First-principles data

Compound; Case; Functional; Remark; Bader charge of the reacting W atom at the transition state [e]; Bader charge of the reacting C atom at the transition state [e]; Bader charge of the reacting H atom at the transition state [e]
bare W(110); "reaction Hf(NMe2)4 → C8H23HfN4* + H* (by C-H scission; Hf(NMe2)4 = tetrakis(dimethylamido)hafnium) at a full inhibitor layer of butyl(dimethylamino)dimethylsilane (bound by SiMe2(nBu)(NMe2) → SiC8H20N* + ½ H2; 2.0 per nm²), 1.48 nm² cell"; r2SCAN+rVV10; "an unconfirmed saddle; the inhibitors move aside, over an unknown barrier"; 0.22; 0.25; -0.23